DFT results

compound; system; functional; remark; quadrupole coupling C_Q of ¹⁷O [MHz]; field-gradient asymmetry η
amorphous InGaZnO₄ quenched at 3 K/ps; "O atom (bonded to 1 In and 2 Ga; 3.46 Å from the defect) at interstitial H (charge -1; as a hydroxyl; nearest metals Ga at 2.4 Å, In at 2.5 Å, In at 2.8 Å, In at 3.2 Å and Zn at 3.3 Å)"; DFT (r2SCAN); "such values missed their lab check; a learned potential made the glass; it may ionize in a larger cell; metals trap two of the electrons, and in HSE06 such forms are almost never as stable as charge +1; includes a lasting rearrangement of the glass"; 4.92; 0.67